MgPb3S2SeTe in P1, under 1 GPa by DFT-PBEsol (remark: doubtful: the gap is so narrow that the bands may be inverted) → mean electron effective mass 0.22 m_e
ordered Hf0.5Zr0.5SeTe in P-3m1, +0.5% isotropic strain within the (0001) plane by rev-vdW-DF2 → volume 28 Å³/atom